Calculated properties

[r2SCAN+rVV10] Nb1 Te4 Ti1 [C2/m]: reflectance dip wavelength = 600 nm, R_min at the reflectivity dip = 32 %